First-principles data

PBEsol on HSE06 geometries run on m-ZrO₂, (F_O + Hf_Zr) complex, charge 0, spin 1/2, on the O site with 3 Zr at a mean 2.09 Å, about C1 symmetry, nucleus: Zr with 7 O at 2.07 to 2.26 Å, 3.39 Å from the atom with the most spin (remark: not checked against measurements) finished: C_Q(⁹¹Zr) = -27.3 MHz
PBEsol on HSE06 geometries run on ordered Hf₀.₅Zr₀.₅O₂ in Pc, no. 7, (Ga_Hf + V_O) complex, polar orthorhombic phase, Hf and Zr in alternate (001) planes, charge -2, spin 1/2, on the O site with 2 Hf and 1 Zr at a mean 2.11 Å, about C1 symmetry, nucleus: Zr with 7 O at 2.04 to 2.25 Å, 3.52 Å from the atom with the most spin (remark: not checked against measurements) finished: C_Q(⁹¹Zr) = -19.7 MHz